Boltzmann equation in PET-OMat, on a structure that the potential relaxed and DFT didn't run on Cu5O2(AsO4)2 [P-1], temperature: 300 (remark: without scattering by spins) finished: orientationally averaged κ_ph at T = 300 K from the BTE with MLIP force constants = 2.67 W/(m K), κ_ph at 300 K along the most thermally conductive direction, from the BTE using a machine learning potential (MLP) = 4.15 W/(m K), lowest directional lattice thermal conductivity at 300 K from the Boltzmann transport equation with a machine-learning interatomic potential = 1.23 W/(m K), κ_L,max/κ_L,min at 300 K (MLIP, BTE) = 3.38, isotopically pure mean κ_L at 300 K (MLIP, BTE) = 2.67 W/(m K), MLIP lattice thermal conductivity in the a direction at 300 K from the phonon BTE = 3.43 W/(m K)